Simulation summary

O-covered W(110) surface, θ_O = 10.5 atoms/nm²; RPBE on rescaled rev-vdW-DF2 geometries (remark: the same calculation in rev-vdW-DF2 missed its lab check on pure metals); mean adsorption energy per O atom (O taken from gaseous H2O minus H2, negative if exothermic): -1.33 eV